First-principles data

Crystal, Space group, Case, Functional, Remark, Result
bilayer of GaSe-type GaInSe2 (Se-Ga-In-Se from the bottom) on SnSe2 in AbC AbbA stacking, -, "atomic planes listed from the bottom, A/B/C for anions, layers strained to share one in-plane unit cell", HSE06-D3(BJ) on r²SCAN+rVV10 geometries, not checked against measurements, potential step ΔV (upper minus lower vacuum) -237.8 mV
hexagonal titanium, #194, "substrate-free layer, 0.7 nm thick, parallel to the (0001) plane, thickness of 3 atomic planes", PBEsol on rescaled r²SCAN geometries, not checked against measurements, "energy per atom relative to the bulk crystal at 0 K 0.663 eV/atom; energy relative to bulk, normalised to the nominal surface area (T = 0 K) 2.19 J m-2"
zinc-blende gallium(III) phosphide, -, "diffusion of interstitial gold, path: the lowest for long-range travel, charge +1", DFT-PBEsol, a rival form or path lies close; not checked against measurements, "lowest eigenvalue of the saddle-point elastic dipole tensor relative to the orientation-averaged ground state (positive for lattice expansion) -5.1 eV; ΔP_2 (ΔP_1 ≤ ΔP_2 ≤ ΔP_3), principal values of the saddle-point elastic dipole minus the orientation-averaged ground-state dipole, positive = expansive -2.1 eV; max. principal value of the migration dipole tensor, transition state minus orientational average of the ground state (> 0 for expansion) 5.4 eV"
gaseous Ti(NMe2)3(O2CH), -, name: tris(dimethylamido)(formato)titanium, ωB97X-D3(BJ), -, smallest N–Ti–O bond angle 91 degrees; maximum N–Ti–O valence angle 150 degrees; O–Ti–O angle 59 degrees
aqueous species Mn(NH3)5(H2O)³⁺, -, "octahedrally coordinated, four unpaired electrons, S = 2", ωB97M-V/SMD//B3LYP-D4 with no outer waters, -, minimum Mn–NH₃ bond order (Wiberg) 0.22; largest WBI for Mn-N(ammine) bonds 0.38; WBI for the Mn–O_water bond 0.14
sinoite (disilicon dinitride oxide), -, "boron atom occupying a silicon lattice site neighboring a fluorine atom occupying an oxygen lattice site (B_Si–F_O), charge -1, spin 1/2, about C1 symmetry, nucleus: Si with 1 O at 1.63 Å and 3 N at 1.69 to 1.75 Å, 3.26 Å from the atom with the most spin", PBEsol on HSE06 geometries, this charge is never the stable one, Voronoi atomic spin population ρ 0.025 electrons
"amorphous multicomponent oxide with In, Ga and Zn cations in a mole ratio of 10:1:1", -, "In atom (bonded to 5 O at 2.08 to 2.21 Å), defect-free quenched configuration #7", HSE06 on r²SCAN geometries, "such values missed their lab check, which had only other elements; a learned potential made the glass", ¹¹⁵In NMR quadrupolar coupling parameter C_Q -197 MHz
tetragonal BTO, #99, molybdenum atom occupying a barium lattice site (Mo_Ba), DFT (r2SCAN), the perfect host is probably unstable at 0 K, "shortest Mo–O bond length, q = +1 1.97 angstrom; displacement of Mo from the lattice site in charge state +1 0.90 angstrom"